Calculated properties

Task: estimate the HSE06 on r2SCAN geometries result for a Ga atom (bonded to 6 O; 3.66 Å from the defect) at an O vacancy holding one H (charge -1; as H on metal; the missing O was bonded to 3 Ga; nearest metals Ga at 1.5 Å, Ga at 1.5 Å, Ga at 1.8 Å, Ga at 3.3 Å and Ga at 3.5 Å) in Ga-Zn-O in the amorphous phase (Ga:Zn at. ratio 5:1) (remark: such values missed their lab check; a learned potential made the glass; metals trap two of the electrons).
Answer: C_Q (e²qQ/h) of ⁷¹Ga 26.7 MHz

Q: What does LAK on r2SCAN geometries give for a Ga atom (bonded to 4 O; 3.27 Å from the defect) at an O vacancy (charge 0; the missing O was bonded to 3 Ga; nearest metals Ga at 1.6 Å, Ga at 1.8 Å, Ga at 2.1 Å, Ga at 3.1 Å and Ga at 3.3 Å) in amorphous Ga2O3 (remark: such values missed their lab check; a learned potential made the glass)?
A: The C_Q (e²qQ/h) of ⁷¹Ga is 18.2 MHz.

Task: estimate the LAK on r2SCAN geometries result for a Ga atom (bonded to 4 O; to 5 O without the defect; 2.01 Å from the defect) at an O vacancy (charge +2; the missing O was bonded to 1 In and 2 Ga; nearest metals In at 1.9 Å, Ga at 2.0 Å, Ga at 2.6 Å, Ga at 2.7 Å and In at 3.3 Å) in In-Ga-O in the amorphous phase (In:Ga at. ratio 1:5) (remark: such values missed their lab check; a learned potential made the glass; includes a lasting rearrangement of the glass).
Answer: C_Q (e²qQ/h) of ⁷¹Ga -9.0 MHz

Task: estimate the LAK on r2SCAN geometries result for a Ga atom (bonded to 5 O at 1.86 to 2.09 Å) in amorphous Ga-Zn oxide (Ga:Zn = 2:1) (defect-free, quenched sample 6) (remark: such values missed their lab check; a learned potential made the glass).
Answer: C_Q (e²qQ/h) of ⁷¹Ga 21.8 MHz

Task: estimate the LAK on r2SCAN geometries result for a Ga atom (bonded to 5 O at 1.87 to 1.98 Å) in amorphous In-Ga-Zn-O (In:Ga:Zn = 1:4:1) (undefected host, quenched structure no. 4) (remark: such values missed their lab check; a learned potential made the glass).
Answer: C_Q (e²qQ/h) of ⁷¹Ga 9.4 MHz

Task: estimate the r2SCAN result for a Ga atom (bonded to 5 O; 2.76 Å from the defect) at an O vacancy with one H 2.7 Å away (charge -1; as H on metal; the missing O was bonded to 1 In and 2 Ga; the metals nearest to the vacant site are Ga at 0.8 Å, In at 2.3 Å, Ga at 2.8 Å, Ga at 3.2 Å and Ga at 3.5 Å) in In-Ga-O in the amorphous phase (In:Ga at. ratio 1:2) (remark: such values missed their lab check; a learned potential made the glass; metals trap two of the electrons, and in HSE06 such forms are almost never as stable as charge +1).
Answer: C_Q (e²qQ/h) of ⁷¹Ga -23.8 MHz and η (EFG) 0.56

Task: estimate the HSE06 on r2SCAN geometries result for a Ga atom (bonded to 4 O; 3.78 Å from the defect) at an O vacancy (charge +2; the missing O was bonded to 4 In; nearest metals In at 2.3 Å, In at 2.4 Å, In at 2.5 Å, In at 2.8 Å and In at 3.0 Å) in In-Ga-O in the amorphous phase (In:Ga at. ratio 2:1) (remark: such values missed their lab check; a learned potential made the glass).
Answer: C_Q (e²qQ/h) of ⁷¹Ga -10.3 MHz

Q: What does LAK on r2SCAN geometries give for a Ga atom (with a share of the trapped electrons; neighbours O at 1.84, 1.97 and 1.98 Å; nearest metal Zn at 2.65 Å; 1.62 Å from the defect) at an O vacancy (charge 0; the missing O was bonded to 1 Ga and 3 Zn; nearest metals Zn at 1.6 Å, Ga at 1.6 Å, Zn at 1.8 Å, Ga at 3.0 Å and Zn at 3.0 Å) in Ga-Zn-O in the amorphous phase (Ga:Zn at. ratio 1:1) (remark: such values missed their lab check; a learned potential made the glass)?
A: The C_Q (e²qQ/h) of ⁷¹Ga is -24.6 MHz and the η (EFG) is 0.57.

Task: estimate the HSE06 on r2SCAN geometries result for a Ga atom (bonded to 4 O; 3.49 Å from the defect) at an O vacancy (charge +2; the missing O was bonded to 1 In and 2 Ga; nearest metals Ga at 2.0 Å, In at 2.0 Å, Ga at 3.0 Å, Ga at 3.1 Å and Ga at 3.5 Å) in amorphous In-Ga-Zn-O (In:Ga:Zn = 2:3:1) (remark: such values missed their lab check; a learned potential made the glass).
Answer: C_Q (e²qQ/h) of ⁷¹Ga 21.6 MHz